Simulation summary

Crystal & Space group & System & Theory & Remark & Hf 4f core-level shift with respect to Hf_Al in the +1 charge state [eV] & Core-hole screening contribution to the Hf 4f binding-energy shift with respect to substitutional Hf_Al with charge +1 [eV] \\
\hline
α-aluminium oxide & R-3c & Hf_Al–Hf_Al, charge -2, atom: Hf with 6 O at 2.02 to 2.29 Å, part of the defect & r²SCAN ΔSCF & such values missed their lab check, which had only other elements; the frozen core may make Hf's shifts 10 to 20% too large; less sure, as charge may have moved towards the hole & -4.94 & -0.80 \\